Calculated properties

[r2SCAN ΔSCF] bixbyite indium oxide, O-site N adjacent to In-site Al, charge +1, on the In site with 6 O at 2.13 to 2.23 Å, atom: N with 1 O at 1.60 Å, 1 Al at 1.93 Å and 2 In at 2.30 Å, part of the defect (remark: such values missed their lab check): core-level N 1s binding-energy shift (relative to N on O's site at charge -1) = 2.79 eV, initial-state part of the N 1s shift (relative to N on O's site at charge -1) = 2.34 eV, final-state (screening) part of the N 1s shift (relative to N on O's site at charge -1) = 0.45 eV
[r2SCAN ΔSCF on r2SCAN+rVV10 geometries] α-cristobalite SiO2(101) with 4.9 single silanols per nm², N atom (bonded to 2 C and Ga) of intact adsorbed Ga(NMe2)3, coverage 0.61 per nm² (remark: not checked against measurements; at best metastable, as a reacted form is lower): core-level N 1s binding-energy shift (relative to N bonded to 2 C and Ga in gaseous Ga(NMe2)3) = 0.12 eV, initial-state part of the N 1s shift (relative to N bonded to 2 C and Ga in gaseous Ga(NMe2)3) = 0.68 eV, final-state (screening) part of the N 1s shift (relative to N bonded to 2 C and Ga in gaseous Ga(NMe2)3) = -0.56 eV
[r2SCAN ΔSCF] monoclinic HfO2(010) between TiN(001) electrodes with 3.7 more O per nm², N atom (bonded to 6 Ti at 2.08 to 2.17 Å; 3.0 Å from the defect's centre; 2.1 Å into the electrode from the electrode's outer plane) at an N vacancy (4.2 Å into the electrode from the electrode's outer plane) in a stack (remark: atoms' shifts narrowly missed their lab check; one small model of the interface): core-level N 1s binding-energy shift (relative to the same atom without the defect) = 0.17 eV
[PBEsol ΔSCF on r2SCAN geometries] sinoite (disilicon dinitride oxide), O-site F, charge -1, atom: N with 3 Si at 1.70 to 1.94 Å, 2.6 Å from the defect (remark: such values missed their lab check): core-level N 1s binding-energy shift (relative to the perfect crystal) = -1.34 eV
[HSE06 ΔSCF on r2SCAN geometries] beta-Si3N4 (space group P63/m), P on N's site, charge 0, on the N site with 3 Si at 1.73 to 1.74 Å, atom: N with 3 Si at 1.75 Å, 4.8 Å from the defect (remark: such values missed their lab check): core-level N 1s binding-energy shift (relative to the same site in the perfect crystal) = 0.19 eV, core-level N 1s binding-energy shift (relative to the mean over N's sites in the perfect crystal) = 0.30 eV
[PBEsol ΔSCF on r2SCAN geometries] 2H-aluminum nitride, interstitial H adjacent to a vacancy on the N sublattice, charge 0, atom: N with 4 Al at 1.86 to 1.90 Å, 2.3 Å from the defect (remark: such values missed their lab check): core-level N 1s binding-energy shift (relative to the perfect crystal) = -0.24 eV
[r2SCAN ΔSCF on r2SCAN+rVV10 geometries] Ru(0001), with a quarter layer of O in hcp hollows (2×2), N atom (in C6H14NSi; bonded to 2 C and Si) of reacted SiH3(NiPr2) (split into C6H14NSi (on O and Ru) and 3 × H (on Ru)), coverage 0.99 per nm² (remark: not checked against measurements; other products may be lower): core-level N 1s binding-energy shift (relative to N bonded to 2 C and Si in gaseous SiH3(NiPr2), after adding the adsorbate-free surface's work function) = -0.82 eV, initial-state part of the N 1s shift (relative to N bonded to 2 C and Si in gaseous SiH3(NiPr2), after adding the adsorbate-free surface's work function) = 1.38 eV, final-state (screening) part of the N 1s shift (relative to N bonded to 2 C and Si in gaseous SiH3(NiPr2), after adding the adsorbate-free surface's work function) = -2.20 eV
[r2SCAN ΔSCF on r2SCAN+rVV10 geometries] NH2/H-terminated Si(100)-(2×1) (one of each per dimer, all NH2 on the same side of the dimer row), N atom (in C9H24HfN3; bonded to 2 C and Hf; one of 3 alike) of the adsorbed product of the step N-H* + Hf(NEtMe)4 → N-Hf(NEtMe)3* + HNEtMe, θ = 0.85 nm⁻² (remark: not checked against measurements; the product may have lower forms): core-level N 1s binding-energy shift (relative to N bonded to 2 C and Hf in gaseous Hf(NEtMe)4) = -1.30 eV, initial-state part of the N 1s shift (relative to N bonded to 2 C and Hf in gaseous Hf(NEtMe)4) = -0.17 eV, final-state (screening) part of the N 1s shift (relative to N bonded to 2 C and Hf in gaseous Hf(NEtMe)4) = -1.13 eV
[PBEsol ΔSCF on r2SCAN+rVV10 geometries] pristine RuAl (110) facet, N atom (in N2; bonded to N) of reacted N2O (split into N2 (on Ru) and O (on Al and Ru)), θ = 1.00 nm⁻² (remark: not checked against measurements; other products may be lower): core-level N 1s binding-energy shift (relative to N bonded to N and O in gaseous N2O, after adding the adsorbate-free surface's work function) = -8.98 eV
[r2SCAN ΔSCF on r2SCAN+rVV10 geometries] clean monoclinic ZrO2(-111) slab, N atom (bonded to 2 C and Si, and to Zr of the surface; one of 2 alike) of intact adsorbed SiMe2(NMe2)2, θ = 0.75 nm⁻² (remark: not checked against measurements): core-level N 1s binding-energy shift (relative to N bonded to 2 C and Si in gaseous SiMe2(NMe2)2) = 0.82 eV, initial-state part of the N 1s shift (relative to N bonded to 2 C and Si in gaseous SiMe2(NMe2)2) = 2.16 eV, final-state (screening) part of the N 1s shift (relative to N bonded to 2 C and Si in gaseous SiMe2(NMe2)2) = -1.34 eV
[PBEsol ΔSCF on r2SCAN+rVV10 geometries] hydroxylated m-HfO2(-111) slab with 2.3 singly coordinated and 2.3 bridge-bonded OH groups per nm² of surface, N atom (bonded to 2 C and Si, and to Hf of the surface) of intact adsorbed SiMe2(NMe2)2, θ = 0.76 nm⁻² (remark: not checked against measurements): core-level N 1s binding-energy shift (relative to N bonded to 2 C and Si in gaseous SiMe2(NMe2)2) = 0.36 eV
[r2SCAN ΔSCF] wurtzite GaN (space group P63mc), As on N's site next to interstitial Ga, charge +1, atom: N with 4 Ga at 1.97 Å, 2.8 Å from the defect (remark: such values missed their lab check): core-level N 1s binding-energy shift (relative to the perfect crystal) = 0.45 eV, initial-state part of the N 1s shift (relative to the perfect crystal) = 0.57 eV, final-state (screening) part of the N 1s shift (relative to the perfect crystal) = -0.12 eV
[HSE06 ΔSCF on r2SCAN+rVV10 geometries] bare α-Al2O3(0001), N atom (bonded to 2 H and C, and to Al of the surface) of intact adsorbed aniline, coverage 0.73 per nm² (remark: not checked against measurements): core-level N 1s binding-energy shift (relative to N bonded to 2 H and C in gaseous aniline) = 1.75 eV
[PBEsol ΔSCF on r2SCAN+rVV10 geometries] bare (110)-oriented molybdenum surface, N atom (bonded to N, and to 3 Mo of the surface; one of 2 alike) of intact adsorbed N2, θ = 0.89 nm⁻² (remark: not checked against measurements): core-level N 1s binding-energy shift (relative to N bonded to N in gaseous N2, after adding the adsorbate-free surface's work function) = -6.52 eV
[PBEsol ΔSCF on HSE06 geometries] Si3N4 on Si(001), N atom (bonded to 3 Si at 1.71 to 1.76 Å; 2.6 Å from the defect's centre; 0.1 Å into the amorphous Si3N4 from the interface) at an N dangling bond (backed by two Si) with O in place of the N (charge 0; 0.6 Å into the amorphous Si3N4 from the interface) in a stack (remark: atoms' shifts narrowly missed their lab check; one small model of the interface): core-level N 1s binding-energy shift (relative to the mean line inside the amorphous Si3N4 without the defect) = -0.34 eV, initial-state part of the N 1s shift (relative to the mean line inside the amorphous Si3N4 without the defect) = 0.04 eV, final-state (screening) part of the N 1s shift (relative to the mean line inside the amorphous Si3N4 without the defect) = -0.38 eV
[r2SCAN ΔSCF on r2SCAN+rVV10 geometries] (2×1)-reconstructed Ge(100) surface with each dimer atom capped by one H, N atom (in C9H24HfN3; bonded to 2 C and Hf; one of 3 alike) of the adsorbed product of the step Ge-H* + Hf(NEtMe)4 → Ge-Hf(NEtMe)3* + HNEtMe, θ = 0.78 nm⁻² (remark: not checked against measurements; the product may have lower forms): core-level N 1s binding-energy shift (relative to N bonded to 2 C and Hf in gaseous Hf(NEtMe)4) = -0.13 eV, initial-state part of the N 1s shift (relative to N bonded to 2 C and Hf in gaseous Hf(NEtMe)4) = 1.19 eV, final-state (screening) part of the N 1s shift (relative to N bonded to 2 C and Hf in gaseous Hf(NEtMe)4) = -1.32 eV